First-principles data

Crystal  Symmetry  Theory  Mean distance from the Co site to its 6 nearest neighbours [Å]
Na₃Co₃GeO₈  P2/m  DFT (PBEsol)  1.917
La₄PdCoO₈  C2/m  DFT (PBE)  2.057